We ran r2SCANh on Rb4TiO4 (P-1) and found that its E_f is -2.22 eV atom⁻¹.
We ran DFT-HSE06 on Na2O4SiZn (#7) and found that its E_f is -2.23 eV atom⁻¹.
We ran r2SCAN+rVV10 on Cu4SSeTe2 (#121) and found that its E_f is -0.15 eV atom⁻¹.
We ran DFT-r2SCAN on AlZr3 (#139) and found that its E_f is -0.28 eV atom⁻¹.
When Hf3Mg2Se8 (#198) is calculated with r2SCAN+rVV10, the E_f is -1.48 eV atom⁻¹.
We ran DFT-r2SCAN on CsSi2Te2Y2 (#164) and found that its E_f is -1.11 eV atom⁻¹.
When C14CsSc19 (#87) is calculated with DFT-r2SCAN, the E_f is -0.53 eV atom⁻¹.
When Cu2Fe4LaNiO12 (#71) is calculated with r2SCAN+U, the E_f is -1.63 eV atom⁻¹.